With DFT-r2SCAN, we obtain for BeZnGe2N4 [No. 82] a lowest q = 0 optical phonon frequency ν_opt (minus sign if imaginary) of 201.9 cm-1, a direction-averaged optical dielectric constant of 5.289, a polarization-averaged long-wavelength refractive index of 2.300 and a birefringence n∥ − n⊥ relative to the optic axis of 0.030. Calculations on Li5HF4 [No. 166] with HSE06+BSE yield an Eb^exc of the direct-exciton ground state of 1.807 eV, a lowest bright exciton energy of 5.239 eV and a refractive index at λ = 589 nm from the Bethe–Salpeter equation of 1.596. With N12-SX, we obtain for C54 RuAl2 a volume of 13.7 A^3/atom. Calculations on Mg3ZnSeTe3 [No. 6] with MACE-MPA-0 (machine-learned potential) yield a ΔEf of -0.86 eV per atom. Calculations on strontium zirconium oxide [No. 148] with r²SCAN+D3(BJ) yield a static dielectric constant κ of 13.2. When SrZrO3 (Pnma) is measured, the static permittivity is 30 (ceramic, at 7 GHz). Calculations on LiAgIn2Se3S [No. 1] with DFT-PBEsol (remark: doubtful) yield a direction-averaged optical dielectric constant of 7.463 and a polarization-averaged long-wavelength refractive index of 2.732. Calculations on V2SiO5 [No. 141] (-4.5% [001] uniaxial strain, lateral dimensions fixed) with DFT-r2SCAN (remark: doubtful: two programs disagree under PBEsol) yield an E(ε) − E(0) of 18.86 meV atom⁻¹. Calculations on MgPbC4N4S4 [No. 82] (lattice fixed to that of MgHgC4N4S4) with r²SCAN0 yield a calculated energy band gap of 4.33 eV. With rev-vdW-DF2+SOC, we obtain for La2Cr2O3S2 [No. 139] (remark: not the ground state) a density of states within about 0.2 eV of the Fermi energy of 0.415 states/eV per atom, a highest spin magnetic moment among all atomic sites of 3.336 μ_B and a maximum on-site orbital magnetic moment (absolute value) of 0.033 μ_B. Calculations on ordered In0.5Al0.5N [No. 156] with PBEsol+D3(BJ) yield a calculated energy band gap of 1.05 eV. Experimentally, In0.5Al0.5N (alloy, wurtzite, P63mc) has an optical gap of 2.56 eV (film, sputtered on sapphire, degenerate n-type 10^20-10^21 cm-3, Burstein-Moss shifted). Calculations on PtPdSi [P4/nmm] with MACE-MPA-0 (machine-learned potential) (remark: without LO-TO splitting) yield a highest optical phonon frequency at Γ of 462 cm-1. Calculations on the titanium cobalt hydride Ti2CoH2 [No. 139] with PET-OMat-S (machine-learned potential) yield a compression modulus of 152 GPa. Calculations on Sr3Ca3CoCu2Al3 [No. 8] (at 2 GPa) with DFT-HSE06 yield a calculated energy band gap of 0.00 eV. With DFT-PBEsol, we obtain for intermetallic MgScAuCu [No. 216] a compression modulus of 99 GPa. With DFT-PBEsol, we obtain for the indium lead iodide In2PbI6 [No. 146] (remark: without LO-TO splitting) a highest optical phonon frequency at Γ of 139 cm-1. Calculations on the calcium titanium selenide CaTi2Se5 [No. 5] with DFT-HSE06 (remark: doubtful) yield a calculated lowest direct band-gap energy E_dir of 1.064 eV.